{"compound": "gaseous AsHF2", "system": "name: difluoroarsine", "method": "B2GP-PLYP-D3(BJ)//ωB97X-D3(BJ)", "vertical ionization energy [eV]": 11.26}